Calculated properties

Formula & Space group & Functional & Remark & Energy of mixing from AsOF and SbOF in the P21 structure [meV/atom] \\
\hline
Sb$_3$AsO$_4$F$_4$ & No. 1 & r²SCAN50 & doubtful: it includes the strain energy of another functional's geometry & -11.81 \\
SbAsO$_2$F$_2$ & No. 1 & rev-vdW-DF2 & doubtful: it includes the strain energy of another functional's geometry & 0.468 \\